DFT results

Formula & System & Theory & Remark & Thermodynamic charge-state transition energy (-1/-2) from the valence band top of In₀.₅Ga₀.₅As [eV] \\
\hline
As dangling bond (backed by one As, one Ga and one In) with O in place of the As near the interface of Al2O3 on As-terminated In0.5Ga0.5As(001) & 0.9 Å into the In0.5Ga0.5As from interface 1, the upper As-terminated (001) face of In0.5Ga0.5As against Al2O3 & HSE06 & one site in one model; one charge is only metastable; includes a wider rearrangement of the stack; this method missed its lab check & -0.09 \\